Simulation summary

HSE06 on r²SCAN+rVV10 geometries predicts that a stack of WS2, MoS2 and WS2 (bottom to top) in AbA BcB CaC stacking (sites lettered from the bottom, anions in capitals, strained to a common lattice) (remark: not checked against measurements) has a fraction of the CBM state localized on layer 2 from the bottom of 100 % and a fraction of the CBM state localized on layer 3 from the bottom of 0.00 %.
rev-vdW-DF2 with spin-orbit coupling gives 2L-WSe2 on 1L-MoSe2 (AbA CaC AbA stacking) (stacking written from the bottom layer up, anion sites capitalized, lattice mismatch fully accommodated by strain) (remark: not checked against measurements) a fraction of the CBM state localized on layer 2 from the bottom of 47 % and a fraction of the CBM state localized on layer 3 from the bottom of 15 %.